First-principles data

| Formula | Symmetry | System | Method | Remark | Result |
|---|---|---|---|---|---|
| proton dissociation step [CrF(H2O)5]^2+ <=> [CrF(OH)(H2O)4]^+ + H^+ in water | - | - | PBE0-D3(BJ)/SMD//B3LYP-D4 with 12 explicit outer waters | the same calculation in ωB97M-V/SMD missed its lab check; the method's mean absolute error on like measurements is 2.2 log units | pKa at 25 °C 1.9 |
| gas-phase reaction Al(N(CH3)2)2(MeCp) → Al(N(CH3)2)(CH3N)(MeCp) + CH3 | - | - | optB88-vdW//PBE0-D3(BJ) | not checked against measurements | reaction enthalpy at 298 K 329.3 kJ/mol |
| a-In-Ga-O (cation ratio In:Ga = 1:5) | - | O atom (bonded to 1 In and 2 Ga; 2.30 Å from the defect) at an O vacancy holding two H (charge +2; as one H on metal and a hydroxyl; the missing O was bonded to 3 Ga; nearest metals Ga at 2.0 Å, Ga at 2.2 Å, Ga at 2.6 Å, Ga at 3.2 Å and Ga at 3.4 Å) | LAK on r²SCAN geometries | such values missed their lab check; a learned potential made the glass | quadrupole coupling C_Q of ¹⁷O 5.83 MHz |
| cubic Cu (copper) | Fm-3m | substitutional Au on the Cu site at the (111) intrinsic stacking fault | r2SCAN | this method missed its lab check | change in the fault energy per 1% of sites (estimated for a dilute random solution) -0.3 mJ/m² |
| low-cristobalite SiO2(101) (NH2 coverage: 4.9 nm⁻²) | - | band of the antisymmetric N-H stretch of hydrogen-bonded NH2 bonded to Si (one mode per cell) at the reacting site after the step N-H* + Hf(NEtMe)4 → N-Hf(NEtMe)3* + HNEtMe, 1.6 nm² surface cell | r²SCAN+rVV10 | such values missed their lab check in r2SCAN+rVV10; one of several forms of this termination; the product may have lower forms; rough for a hydrogen-bonded group | anharmonic wavenumber (Morse estimate) 3348 cm-1 |
| clean Mo(110) | - | diethyl disulfide adsorbed, 1.12 nm² periodic slab, gas held at 10 Pa | transition-state theory on r²SCAN+rVV10 | - | log10 of the equilibrium fractional coverage by the intact molecule, ignoring reactions (250 °C) 0.0 |
| elementary step SiHN(C(CH3)(NCH3))(CH3)* → SiH* + Me-amd* over Si-terminated RhSi(011) (structure type MnP, b < a < c setting) | - | Me-amd: N,N'-dimethylacetamidinate | harmonic transition-state theory on RPBE//rev-vdW-DF2 | the saddle has no imaginary mode on a rigid slab | log10 of the forward rate constant in s⁻¹ (200 °C) 5.0; log10 of the forward rate constant in s⁻¹ (300 °C) 6.3; log10 of the forward rate constant in s⁻¹ (400 °C) 7.2; log10 of the backward rate constant in s⁻¹ (300 °C, per site at unit coverages) 6.7 |
| adsorbed layer of N atoms on Ir(111) | - | supercell area of 1.03 nm² | rev-vdW-DF2 | - | mean formation energy per adsorbate (13.6 per nm², against N2(g)) 0.70 eV; mean formation energy per adsorbate (15.5 per nm², against N2(g)) 0.84 eV |
| w-Al0.67Sc0.33N:In with In at 8.33% of cation sites | - | zero external stress, single Al28Sc16In4N48 SQS cell, lowest-lying free (unconstrained) switching path found, 48-f.u. cell | r2SCAN | not checked against measurements | switching barrier 65.5 meV per formula unit |
| zircon-type hafnium silicate | - | O vacancy (V_{O}), N↑ − N↓ equivalent to 0 μB at q = +2 and 1 μB at q = +1 | HSE06 | one charge is never the lowest (negative U); such values missed their lab check | relaxation energy (charge +2, from the geometry of charge +1) 2.71 eV; relaxation energy (charge +1, from the geometry of charge +2) 2.13 eV |
| monoclinic (P21/c) ZrO2 with La on 6.25% of the cation sites and Ta on 6.25% of the cation sites | - | stress-free, one quasi-random Zr28La2Ta2O64 cell | r2SCAN | not checked against measurements | energy relative to the polar Pca21 phase -32.0 meV per formula unit |
| a-In-Ga-O (cation ratio In:Ga = 1:1) | - | O atom (bonded to 2 In and 2 Ga; 3.17 Å from the defect) at interstitial H (charge +1; as a hydroxyl; nearest metals Ga at 2.4 Å, In at 2.6 Å, In at 2.6 Å, In at 2.9 Å and In at 3.2 Å) | r2SCAN | such values missed their lab check; a learned potential made the glass | quadrupole coupling C_Q of ¹⁷O 3.62 MHz; field-gradient asymmetry η 0.24 |